First-principles data

1. orthorhombic PtCo₄Fe in Amm2: GGA-PBEsol density of states within about 0.4 eV of the Fermi level 1.160 states/eV per atom, spin polarisation near the Fermi level -48.48 %, largest spin moment on one atom 2.612 μB